With r2SCAN, we obtain for Mg2PdPt6 (P42/mnm) a N(E<sub>F</sub>) of 0.52 per eV per atom.